{"formula": "In_Si substitutional defect near the amorphous SiO₂–amorphous InGaZnO₄ interface, model 2", "case": "site in the amorphous SiO₂ film, 3.0 Å off interface 1, CN = 4 (O)", "xc": "HSE06", "remark": "one site in one model", "integrated spin density in charge state -1 [μB]": 0.00, "distance from the In atom to its nearest bonded neighbor, O, in the -1 charge state [angstrom]": 1.989, "IAO partial charge on In (charge state -1) [e]": 1.34}